Calculated properties

Crystal  Space group  System  Method  Surface energy σ [J/m²]
CuP2  P21/c  (111) surface  r2SCAN  0.77
Fe4CoAl  P3m1  (10-13) surface  r2SCAN  2.56
La<sub>2</sub>Ir<sub>5</sub>B<sub>4</sub>(010) slab  Fmmm  -  r2SCAN  1.78
ScAl(BO<sub>3</sub>)<sub>2</sub>(10-14) slab  R-3  -  r2SCAN  0.98